DFT results

Compound, Space group, Method, Result
Ru5PtGa6, Immm, r²SCAN, "resistivity × MFP, worst axis 12.2 ×10⁻¹⁶ Ω m²"
LaRh2Cu4, I4/mmm, r²SCAN, "resistivity × MFP, worst axis 20.6 ×10⁻¹⁶ Ω m²; charge-current spin polarization P_j 6 %"
Ba4Au9In13, P-6m2, r²SCAN, "resistivity × MFP, worst axis 37.6 ×10⁻¹⁶ Ω m²"
PdPt2Ge4, C2/m, r²SCAN, "resistivity × MFP, worst axis 28.2 ×10⁻¹⁶ Ω m²"